## orthorhombic TaV₃Mo₄ (Pmmm), vanadium-site titanium (Ti_V) (site 1 of 2), 1 in 12
PET-OMat-S (machine-learned potential) results
substitution energy E_sub: 0.22 eV

## cubic TaCoSi (F4̄3m), tantalum-site niobium (Nb_Ta), 1 in 8
PET-OMat-S (machine-learned potential) results
substitution energy E_sub: 0.01 eV

## monoclinic In₃PAsSb (Pm), arsenic-site sulfur (S_As) (site 1 of 2), 1 in 4
PET-OMat-S+D3(BJ) (machine-learned potential) results
substitution energy E_sub: -0.62 eV

## cubic V₆WGe (Pm3̄), tungsten-site molybdenum (Mo_W), 1 in 4
DFT-PBEsol results
substitution energy E_sub: -0.02 eV